When a MoTa$_2$Ge$_2$Si$_4$(001) slab (C2) (13.2 Å thin film) is calculated with DFT (PBEsol), the density of states within about 0.2 eV of the Fermi level is 0.606 states/eV per atom.
When a Zr$_2$Hf$_3$C$_5$(110) slab (I4/mmm) (9.3 Å thin film) is calculated with HSE06 hybrid DFT, the density of states within about 0.2 eV of the Fermi level is 0.104 states/eV per atom.
When Mo$_2$Si$_3$C$_5$ (Imm2) is calculated with HSE06 hybrid DFT, the density of states within about 0.2 eV of the Fermi level is 0.147 states/eV per atom.
We ran HSE06 hybrid DFT on a slab cut parallel to the (110) plane of SnZnRhIr (~9 Å thick, outermost Ir replaced by Ru) (remark: doubtful) and found that its density of states within about 0.2 eV of the Fermi level is 0.331 states/eV per atom.
We ran r2SCAN meta-GGA on AgCu3 (P4/mmm) and found that its density of states within about 0.2 eV of the Fermi level is 0.279 states/eV per atom.
When a NbTaTi$_2$O$_8$(001) slab (Immm) (10.1 Å thin film) is calculated with HSE06 hybrid DFT, the density of states within about 0.2 eV of the Fermi level is 0.072 states/eV per atom, the spin polarisation near the Fermi level is 57.32 % and the largest spin moment on one atom is 0.653 μB.
When an InMgCa(100) slab (P4/nmm) (4.4 Å thin film) is calculated with BEEF-vdW, the density of states within about 0.2 eV of the Fermi level is 0.768 states/eV per atom.
When a sheet of NbSn2PtS8 (P2/m) (1 layer) is calculated with HSE06+D3(BJ) (remark: doubtful), the density of states within about 0.2 eV of the Fermi level is 0.198 states/eV per atom.